Calculated properties

With LDA on r²SCAN+rVV10 geometries, we obtain for a free-standing (101) film of 8 cation layers cut from polar orthorhombic (Pca21) ZrO2 (polar axis c, with 1 × (3 O replaced by 2 N) on each face per 37 Å² cell, faces named by its polarization as cut) (remark: not checked against measurements; the film left that phase as it relaxed, and what it became depends on the search) an excess energy per surface area (mean of both faces, relative to the crystal and free NH3 and H2O at 0 K) of 3.732 J/m², an energy relative to the bulk monoclinic (P21/c) phase and free NH3 and H2O at 0 K of 1119.8 meV per cation, an energy change from the bare film (per 3 O replaced by 2 N, taking up NH3 and giving off H2O, negative if favorable) of 3.956 eV and a vacuum level at the polarization's positive face minus that at its negative face of -0.05 eV. With HSE06 on r²SCAN+rVV10 geometries, we obtain for an unsupported 3-cation-layer HfO2 (101) slab cleaved from the centrosymmetric orthorhombic Pbcn phase (4.9 x 5.7 x 5.2 Å reference cell for hkl, uncovered surfaces) (remark: not checked against measurements; the film left that phase as it relaxed, and what it became depends on the search) an excess energy per surface area (mean of both faces, relative to the crystal) of 1.257 J/m², an energy relative to the bulk monoclinic (P21/c) phase of 1132.4 meV per cation and a magnitude of the difference between its faces' vacuum levels of 0.02 eV. Calculations on a free-standing (112) film of 5 cation layers cut from tetragonal (P42/nmc) Hf0.5Zr0.5O2 (indexed on a 3.6 × 3.6 × 5.2 Å cell, Hf and Zr in alternate planes, bare) with LDA on r²SCAN+rVV10 geometries (remark: not checked against measurements; the film left that phase as it relaxed, and what it became depends on the search) yield an excess energy per surface area (mean of both faces, relative to the crystal) of 1.808 J/m², an energy relative to the bulk monoclinic (P21/c) phase of 912.3 meV per cation and a magnitude of the difference between its faces' vacuum levels of 0.00 eV.